Calculated properties

Compound, Symmetry, System, Method, Result, measured
SnSe2, I-42d, on the lattice of GeSe2, GGA-PBE, calculated band-gap energy 1.10 eV, unstrained SnSe2 (P-3m1): band gap 1.02 eV
Hf2Zr3O10, "R-3m, #166", +3% equibiaxial strain in (11-20), GGA-PBE, harmonic mean of the directional hole effective masses 0.723 mₑ; E_strain 22.45 meV per atom; mean in-plane normal stress in the tension-positive convention 10.75 GPa, -
Ga2AlInAsBi3, "Cm, #8", -, MACE-MPA-0 (machine-learned potential), B_0 41 GPa, -
2H-SiGe, -, -2.25% [1-100] uniaxial strain, PW91, lowest zone-center optical phonon frequency (negative if imaginary) 69.45 1/cm, -
Sr2PdO3, "Immm, #71", -0.75% equibiaxial strain in (100), GGA-PBE, longest O–X distance (X = first-shell neighbor) 2.058 angstrom; strain perpendicular to the (100) plane 0.498 %, -
epsilon-CoSi, -, +1.2% equibiaxial strain in (001), SCAN, calculated band-gap energy 0.00 eV, -
cubic PbHfO3, Pm-3m, -, CHGNet 0.3.0 (machine-learned potential), aggregate compressional wave velocity V_P 4.984 km/s; aggregate shear-wave velocity V_S 2.443 km/s; Debye temperature from elastic wave velocities 336.2 K, -
LiPdAl2, "Fm-3m, #225", -, WC, lowest zone-center optical phonon frequency (negative if imaginary) 195.7 1/cm, -